With r²SCAN, we obtain for an O atom (neighbours Zn at 1.98 Å (which has 4 O), Zn at 1.99 Å (4 O), In at 2.20 Å (3 O), In at 2.30 Å (6 O); 5.43 Å from the defect) at an O vacancy holding one H (charge 0; as H on metal; the missing O was bonded to 2 Ga and 1 Zn; nearest metals Zn at 1.8 Å, Ga at 2.0 Å, Ga at 2.8 Å, Ga at 3.7 Å and Ga at 4.0 Å) in low-density amorphous structure of InGaZnO₄ at 5.24 grams per cubic centimetre (remark: not checked against measurements; a learned potential made the glass; this form is never the stable one in HSE06) a one-third of the trace of the ¹⁷O hyperfine tensor of -75.0 MHz, a smallest-magnitude principal value of the ¹⁷O hyperfine tensor of -64.0 MHz, an intermediate-magnitude principal value of the ¹⁷O hyperfine tensor of -64.0 MHz and a largest-magnitude principal value of the ¹⁷O hyperfine tensor of -97.0 MHz.
With HSE06 on r2SCAN geometries, we obtain for an O atom (neighbours Zn at 2.01 Å (which has 5 O), In at 2.15 Å (6 O), In at 2.22 Å (4 O), In at 2.28 Å (6 O); 3.53 Å from the defect) at an O vacancy holding one H (charge 0; as H on metal; the missing O was bonded to 1 In, 1 Ga and 1 Zn; nearest metals Ga at 1.9 Å, Zn at 2.0 Å, In at 2.1 Å, In at 3.2 Å and In at 3.2 Å) in amorphous In-Ga-Zn oxide (In:Ga:Zn = 2:3:1) (remark: not checked against measurements; a learned potential made the glass; it may ionize in a larger cell; this form is never the stable one in HSE06) a one-third of the trace of the ¹⁷O hyperfine tensor of -111 MHz, a smallest-magnitude principal value of the ¹⁷O hyperfine tensor of -100 MHz, an intermediate-magnitude principal value of the ¹⁷O hyperfine tensor of -100 MHz and a largest-magnitude principal value of the ¹⁷O hyperfine tensor of -134 MHz.